Computed values

formula; system; theory; remark; result
interstitial nitrogen in an amorphous HfO2 stack between TiN(001) electrodes; 2.2 Å from the electrode's outer plane at interface 1, 8.6×10¹³ per cm²; LAK; "one site in one model; the defect moves or rebonds away from this site"; "electrons donated by the defect to the electrode (Bader) -1.36; Bader charge on N -1.80 e"
Cl on O's site in a stack of monoclinic ZrO2(010) between TiN(001) electrodes; 2.3 Å from the electrode's outer plane at interface 1, at a site bonded to 1 Ti + 2 Zr, 9.2×10¹³ per cm²; DFT (PBEsol); "one site in one model; includes another atom's leaving its site"; "electrons donated by the defect to the electrode (Bader) 0.37; Bader charge on Cl -0.69 e"